DFT results

Calculations on t-HfO2:Ho (P42/nmc) with 18.8% Ho on the cation sublattice and 4.69% charge-compensating V_O on the O sublattice (zero pressure, one Hf26Ho6O61 SQS) with r2SCAN+rVV10 (remark: the tetragonal cell is distorted, and is tetragonal only on average; nearer to cubic than to tetragonal) yield an effective coordination number of Ho of 7.2, a mean bond length of Ho of 2.316 Å, an effective coordination number of Hf of 6.7, a mean bond length of Hf of 2.135 Å, an effective coordination number of O of 3.5 and a mean bond length of O of 2.158 Å.